When an O atom (bonded to 2 Ga and 1 Zn; 2.67 Å from the defect) at interstitial H (charge -1; as a hydroxyl; nearest metals Ga at 2.3 Å, Zn at 2.5 Å, Ga at 2.7 Å, Ga at 2.8 Å and Zn at 3.0 Å) in InGaZnO4 in a low-density amorphous state at 4.75 g/cm³ is calculated with r2SCAN (remark: not checked against measurements; a learned potential made the glass; it may ionize in a larger cell; metals trap two of the electrons, and in HSE06 such forms are almost never as stable as charge +1; includes a lasting rearrangement of the glass; without the cell's charged background, about 0.2 eV higher per unit of positive charge; with the core hole its sign may differ), the initial-state oxygen 1s core-electron binding energy minus its mean value in the film without defects is 0.47 eV and the O 1s binding energy shift in the initial-state approximation, relative to the same atom without the defect is 0.05 eV.